First-principles data

triclinic Ti3Li2NaH3F18 (P1, #1)
functional: DFT-HSE06
calculated band-gap energy: 6.70 eV

Ti4Mn4Al (Pmma)
functional: DFT-r2SCAN
site magnetic moment (max.): 2.91 Bohr magnetons
saturation magnetic polarisation J_s: 0.42 T
spin polarization ratio at the Fermi energy (absolute value): 44 %

orthorhombic SnZrBaO5 (Imm2, #44)
functional: DFT-r2SCAN
calculated density: 6.26 g/cm³
decomposition energy (negative if stable): 51 meV per atom
cohesive energy (E_coh): 6.06 eV per atom

hexagonal MoV2S6 (P63/mmc, #194)
functional: r2SCAN+rVV10
calculated density: 4.07 g/cm³
decomposition energy (negative if stable): 21 meV per atom
cohesive energy (E_coh): 4.83 eV per atom
N(E_F): 0.17 per eV per atom